Simulation summary

Task: estimate the DFT-HSE06 result for Ir4 Mo1 Ni2 W5 [Cm] ((001) biaxial strain, ε_∥ = +2.4%, ε_⊥ = 0).
Answer: calculated band gap 0.00 eV

Task: estimate the DFT (LDA) result for Cd1 Mg2 Pb1 Se1 Te3 [Pm].
Answer: calculated band gap 0.99 eV

Task: estimate the SCAN result for Li5PO5 [C2/m].
Answer: calculated band gap 4.38 eV

Q: What does HSE06+D3 give for LiTlO [P63mc]?
A: The calculated band gap is 1.92 eV.

Q: What does rMGGAC give for Co7 Pt1 [Fm-3m] ((001) in-plane biaxial strain of +2%)?
A: The calculated band gap is 0.00 eV.

Q: What does DFT-PBEsol give for K2 Se1 Sn1 Te1 [P21/m] (+0.75% strain applied along the [010] axis)?
A: The calculated band gap is 0.80 eV.

Q: What does WC give for Al1 N3 W1 [Pmc21]?
A: The calculated band gap is 1.04 eV.

Q: What does SG4 give for C5 Mo2 Si2 W1 [R3m]?
A: The calculated band gap is 0.00 eV.

Task: estimate the DFT-HSE06 result for Ag1 Ba1 O4 P1 [P-421m].
Answer: calculated band gap 3.71 eV

Task: estimate the DFT-PBEsol result for Co3 Mo2 Ni3 [P-6m2].
Answer: calculated band gap 0.00 eV

Q: What does DFT-HSE06 give for Cd3HgTe4 [Fmm2] (+0.75% uniaxial strain along [110])?
A: The calculated band gap is 1.06 eV.
Experimentally, Cd0.75Hg0.25Te (alloy, F-43m) has an optical gap of 1.03 eV (film, electrodeposited, annealed at 300 C, optical absorption).

Q: What does HSE12s give for Cd1 Hg1 O6 V2 [P1] (P1 ordering, 100% unlike pairs)?
A: The calculated band gap is 1.33 eV.

Task: estimate the DFT-HSE06 result for Au6InSb [Pmm2] (+3% uniaxial strain along [100]).
Answer: calculated band gap 0.00 eV

Task: estimate the DFT-HSE06 result for C1 N1 Ti4 Zr4 [C2/m].
Answer: calculated band gap 0.00 eV

Task: estimate the DSH result for C5H3BrN2O2 [P1] (at a pressure of 4 GPa).
Answer: calculated band gap 4.23 eV

Q: What does DFT-HSE06 give for orthorhombic FeS2 (-1.2% strain applied along the [010] axis)?
A: The calculated band gap is 2.23 eV.

Q: What does DFT-HSE06 give for As1 B2 Bi1 [R3m] (in the B2AsSb lattice)?
A: The calculated band gap is 0.61 eV.

Task: estimate the r²SCAN+rVV10 result for Fe1 Mo1 S6 Sr2 [Fm-3m] (remark: doubtful).
Answer: calculated band gap 0.00 eV

Q: What does DFT-HSE06 give for Cd1 Cl2 Mg1 [C2/m]?
A: The calculated band gap is 0.43 eV.

Q: What does DFT-r2SCAN give for Nb [Fd-3m]?
A: The calculated band gap is 0.00 eV.
Experiment gives Nb (Im-3m) a band gap of 0 eV (a metal, no gap).

Q: What does HSE06+D3(BJ) give for Nb1 Se3 [P-1] (in the NbS3 lattice)?
A: The calculated band gap is 0.00 eV.
Experimentally, unstrained Nb1 Se3 (P21/m) has a band gap of 0 eV (a metal, no gap).

Q: What does DFT-r2SCAN give for Cd2 S2 Se1 Zn1 [Cmc21]?
A: The calculated band gap is 1.67 eV.

Task: estimate the v2-sregTM result for Ag1 Ca1 Cl6 [R-3m] (in the BaAgCl6 lattice).
Answer: calculated band gap 0.00 eV

Q: What does DFT (LDA) give for Pb3 S4 Sn1 [Cmmm]?
A: The calculated band gap is 0.00 eV.